Computed values

crystal & space group & case & theory & remark & result \\
\hline
HCHO* → HCO* + H* on Si-terminated HfSi(210) (b < c < a) & - & - & r²SCAN+rVV10//rev-vdW-DF2 & the same calculation in rev-vdW-DF2 missed its lab check & activation barrier relative to the adsorbed reactant 0.86 eV; transition-state energy relative to the gas-phase reactant -1.22 eV \\
neutral Ge–Si bond hydrolysis in Ge(SiH$_{3}$)(OH)$_{2}$–SiH$_{3}$ (SiGe cluster model) in water & - & 2 further explicit waters, in pure water, direct path with no adduct & ωB97M-V/SMD//B3LYP-D4 & this method missed its lab check & relative electronic energy of the pre-reactive complex (separated reactants set to zero) -38.4 kJ/mol; ΔE$_{elec}$(TS1), Ge–O forms and Ge–Si breaks, referenced to separated reactants 115.4 kJ/mol; relative electronic energy of the bond-cleaved intermediate with a new group on the central atom (separated reactants as zero) 113.7 kJ/mol; TS2 electronic energy (2 × H transfer, vs. free reactants) 115.9 kJ/mol; electronic energy of the exit-channel complex relative to the separated-reactant asymptote -54.5 kJ/mol \\
GaP (gallium(III) phosphide) & - & platinum incorporated on the gallium sublattice (PtGa), charge +1, spin 1, about Cs symmetry, nucleus: P with 1 Pt at 2.32 Å and 3 Ga at 2.37 to 2.41 Å, 2.32 Å from the atom with the most spin, mean of 2 alike & r²SCAN on HSE06 geometries & the ground state is unsure; the isotropic part lacks core polarization & A$_{iso}$(³¹P) 71.7 MHz; dipolar ³¹P hyperfine coupling T (A∥ = A$_{iso}$ + 2T) 28.5 MHz \\
amorphous WO3 & - & reaction W-O + H2S → W-SH + H-O of one molecule with one W-O bond, at one 1.93 Å bond picked as typical, with the attacked W bonded to 6 O, and the leaving O to 2 W at an angle of 109° to the bond, in the product & r²SCAN+rVV10 & a learned potential made the glass; its cells are open ones, with large voids; the attacked bond doesn't fully break & net Bader charge of the tungsten atom under attack 2.90 e; Bader charge of the leaving oxygen -1.23 e; q$_{Bader}$(S of the molecule) -0.17 e; Bader charge on the transferred H atom 0.70 e \\
an O vacancy with added H near the interface of amorphous ZrO2 on amorphous Al2O3 & - & 0.6 Å into the amorphous ZrO2 from interface 1 & r²SCAN & one site in one model; a lower structure may be missing; the passivant doesn't stay bonded at the defect; a nearby site is lower; a lower state of another sort isn't counted; includes a wider rearrangement of the stack; its depth differs with its charge; not checked against measurements & ΔE of the passivation reaction with H$_{2}$ molecules as reference, E$_{F}$ = midgap of a-ZrO$_{2}$ (ΔE < 0 exothermic) 0.03 eV \\
a-In–Ga–Zn–O with cation ratio In:Ga:Zn = 1:1:4 & - & O atom (neighbours Ga at 1.86 Å (which has 4 O), Zn at 1.92 Å (4 O), In at 2.09 Å (6 O)), defect-free, quenched sample 5, 1 eV broadening, energy scale calibrated to ZnO's measured peak & r²SCAN with half a core hole & such values missed their lab check; a learned potential made the glass & oxygen K-edge XAS onset (0.25 Mb cross-section threshold) 532.06 eV; spectral centroid E$_{c}$ of the oxygen K-edge absorption in the range 528 to 548 eV 538.71 eV; O K-edge XAS peak position (1st of 2 peaks) 534.2 eV; position of the 2nd of 2 oxygen K-edge absorption peaks 537.3 eV \\
a-In–Ga–Zn–O with cation ratio In:Ga:Zn = 1:1:2 & - & Zn atom (bonded to 4 O; 3.43 Å from the defect) at an O vacancy with one H 3.1 Å away (charge -1; as H on metal; the missing O was bonded to 2 Ga and 1 Zn; the metals nearest to the vacant site are In at 1.8 Å, Zn at 2.1 Å, Ga at 2.7 Å, In at 3.0 Å and Ga at 3.1 Å) & LAK on r²SCAN geometries & such values missed their lab check; a learned potential made the glass; it may ionize in a larger cell; metals trap two of the electrons, and in HSE06 such forms are almost never as stable as charge +1; the sign means little, as η is near 1 & ⁶⁷Zn quadrupolar coupling constant C_Q -16.1 MHz \\
T-phase (P42/nmc) HfO$_{2}$ (101) film with 6 layers of metal ions and vacuum on both sides & - & indexed on a 3.6 × 3.6 × 5.2 Å cell, with 2 H2O taken up on each face, doped with 2 Al for Hf and 1 O vacancy per 45 Å² cell, dopants in the second cation layer at the face with the lower vacuum level before doping & r²SCAN+rVV10 & not checked against measurements; includes the doped film's leaving its phase; sensitive to the arrangement of H & Δ(ΔE$_{vac}$) on doping (higher minus lower vacuum-level face of the undoped film) 2.58 eV \\
perovskite BaTiO3 with 2 Ca for Ba and 2 Hf for Ti in 8 formula units & - & one quasi-random cell, stress-free, space group Cm, pseudocubic axes a ≤ b ≤ c & PBEsol & the same calculation in PBEsol on the r2SCAN+rVV10 structure missed its lab check; its symmetry isn't settled & ε$_{∞}$,aa 5.52; clamped-ion permittivity along the b axis 5.52; high-frequency dielectric constant along c 5.12 \\
a-In–Ga–Zn–O with cation ratio In:Ga:Zn = 3:2:1 & - & O atom (bonded to 2 In and 2 Ga; 2.82 Å from the defect) at an O vacancy with one H 3.5 Å away (charge -1; as H on metal; the missing O was bonded to 1 Ga and 3 Zn; the metals nearest to the vacant site are Zn at 1.5 Å, Ga at 1.7 Å, Zn at 2.0 Å, In at 3.3 Å and Ga at 3.5 Å) & HSE06 on r²SCAN geometries & such values missed their lab check; a learned potential made the glass; metals trap two of the electrons, and in HSE06 such forms are almost never as stable as charge +1 & NQCC C_Q for ¹⁷O 2.64 MHz \\
monoclinic HfO2 & P21/c & La on Hf's site next to Nb on Hf's site, charge +1, spin 1/2, about C1 symmetry & DD-PBE0 on HSE06 geometries & - & sum of Hf atomic spin populations -0.03 electrons; sum of La atomic spin populations 0.02 electrons; sum of Nb atomic spin populations 0.00 electrons; sum of O atomic spin populations 1.00 electrons \\
T-phase (P42/nmc) Hf$_{0.5}$Zr$_{0.5}$O$_{2}$ (100) film with 8 layers of metal ions and vacuum on both sides & - & indexed on a 3.6 × 3.6 × 5.2 Å cell, Hf and Zr in alternate planes, with 1 NH3 taken up on each face per 37 Å² cell & r²SCAN+rVV10 & not checked against measurements; it may have no barrier to the lower form; only metastable & ⟨d$_{bond}$⟩ in cation layer 1 from the surface (both faces averaged) 2.096 Å; ⟨d$_{bond}$⟩ in cation layer 2 from the surface (both faces averaged) 2.162 Å; ⟨d$_{bond}$⟩ in cation layer 3 from the surface (both faces averaged) 2.137 Å; ⟨d$_{bond}$⟩ in cation layer 4 from the surface (both faces averaged) 2.148 Å \\
HfO2 on GaAs(110) & - & Ga atom (bonded to 1 O at 1.98 Å and 3 As at 2.46 to 2.48 Å; 2.5 Å from the defect's centre; 1.0 Å into the GaAs from the interface) at an As dangling bond (backed by three Ga) (charge 0; spin moment 1 μB; 1.1 Å into the GaAs from the interface) in a stack & HSE06 ΔSCF & atoms' shifts narrowly missed their lab check; one small model of the interface; the mean of any spin-split line & Ga 2p core-level shift relative to the same atom in the defect-free structure -0.05 eV \\
molybdenum at the coincidence-lattice interface between Ir(111) and the N-terminated (000-1) face of wurtzite-structure AlN & - & one solute atom per 0.77 nm², matched at 4:3 surface cells, rotated by 30°, AlN strained by 1% and 1% & r²SCAN & not checked against measurements; an idealized interface, with no sites tried inside the AlN & energy change on moving the solute from a substitutional site in bulk Ir to the most stable segregation site -0.04 eV \\
aqueous-phase scission of the zirconium–oxygen bond in Zr(OH)$_{3}$-OZr(OH)$_{3}$ (a molecular model for ZrO$_{2}$) by the HF$_{2}$⁻ ion & - & 3 further explicit waters, etchant at 1 mol/L, a path on which the metal first binds the new group & PBE0-D3(BJ)/SMD//B3LYP-D4 & this method missed its lab check; the change with temperature is unreliable; the metal has fewer neighbors than in many solids, so may react far more easily than its film; the metal may hold too few waters; ωB97M-V's barriers on metals are below measured ones; forms with a further bridge, which can be much lower, were left out & log10 of the Eyring rate constant per bond (s⁻¹) at 80 °C and 1 M etchant 5.7 \\
(110) surface of MgF$_{2}$ & - & ligand transfer F* + SiCl3(CH3) → Cl* + SiFCl2(CH3), which hands Cl to a top Mg atom (originally bonded to 5 F), 1.58 nm² cell & HSE06-D3(BJ)//r²SCAN+rVV10 & not checked against measurements; the ligand ends on another atom & ΔE (most strongly bound state found → separated products) 1.19 eV \\
SiH$_{2}$Cl$_{2}$* → SiH$_{2}$Cl* + Cl* over Si-terminated TaSi$_{2}$(10-12) in the presence of 3.9 N(CH$_{3}$)$_{2}$ per nm² & - & 1.53 nm² cell & optB88-vdW//rev-vdW-DF2 & the same calculation in rev-vdW-DF2 missed its lab check on clean surfaces' barriers; an adsorbed state may be short-lived; it may split as it lands; the layer rearranges into a higher form than its reference, and a lower one may exist; further bonds break past the saddle & activation barrier relative to the adsorbed reactant 0.96 eV \\
pristine molybdenum (110) substrate & - & surface Mo atom (bonded to 10 Mo, and to Ta of the adsorbate; level with the adsorbate-free surface's top heavy atom) beside intact adsorbed Ta(NtBu)(NEt2)3, coverage 0.65 per nm² & RPBE ΔSCF on r²SCAN+rVV10 geometries & its lab check passed, but had no case like this & BE(Mo 3d5/2) relative to the Fermi edge with single-line experimental calibration 227.57 eV; Mo 3d5/2 BE shift from the substrate signal -0.33 eV \\
amorphous SiO$_{2}$ with 1.4 free OH per nm² & - & reaction Si(OCH3)* + CH3OH(g) → Si(OCH3)2* + H* (on O) at a top Si atom (originally bonded to 4 O), 1.45 nm² cell & r²SCAN+rVV10 & not checked against measurements; a state may be metastable; another Si also takes a fifth neighbour, which the equation doesn't show; one patch of a glass that a learned potential made; the site is in a strained three-membered ring; the surface is metastable, as it has a lower form & ligand uptake energy (negative = exothermic) -1.09 eV \\
polar o-ZrO$_{2}$ with 3.12% of the cations replaced by Zn and 1.56% of the O sites left vacant as compensation & - & clamped to the polar phase's (111) plane at 0% biaxial strain, in its own lowest orientation, one quasi-random Zr31ZnO63 cell & r²SCAN+rVV10 & - & V per cation 33.96 Å3; mean biaxial stress (tension positive) 0.4 GPa \\
Ag & Fm-3m & Nb on Ag's site next to a vacancy of Ag, in the lowest form on its migration path & r²SCAN & - & on-site magnetic moment of the solute 1.8 Bohr magnetons; total magnetization change on defect formation 2.8 Bohr magnetons \\
Mo$_{2}$N (dimolybdenum nitride) & I4$_{1}$/amd & germanium incorporated on the molybdenum sublattice (GeMo) & r²SCAN & not checked against measurements; the host's order may not be its lowest; the perfect host can distort, which makes this less sure; the ideal crystal is unstable in this method; may not be converged with the cell's size & heat of solution of germanium (references: bulk Ge and bulk Mo) 1.39 eV \\
one Cl atom replacing one O atom in amorphous In-Ga-Zn oxide (In:Ga:Zn atomic ratio 5:1:3) & - & mean over sites & HSE06 (relaxed in HSE06) + transition-state theory with r²SCAN prefactors & a learned potential made the glass; not checked against measurements; a lower hop is often missed; one hop doesn't show how mobile it is & log10 of the lowest-barrier Cl jump rate, s⁻¹, charge state +1, T = 100 °C -4.5; log10 of the lowest-barrier Cl jump rate, s⁻¹, charge state +1, T = 250 °C 0.5; log10 of the lowest-barrier Cl jump rate, s⁻¹, charge state +1, T = 400 °C 3.2 \\
Si$_{32}$P$_{4}$O$_{74}$ supercell representing PSG with Si/P = 8 & - & reaction P-O + CH3OH → P-OCH3 + H-O of one molecule with one P-O bond, at one 1.58 Å bond picked as typical, with the attacked P bonded to 4 O, and the leaving O to 2 P at an angle of 132° to the bond & PBE0-D3(BJ) on r²SCAN+rVV10 geometries & the glass is a bond-switching model & calculated E$_{LUMO}$ − E$_{HOMO}$ at Γ for the starting cell without the molecule 7.79 eV; calculated Γ–Γ gap of the periodic cell at the reactant-complex geometry 6.99 eV; calculated product-state energy gap of the cell at the Gamma point 7.52 eV \\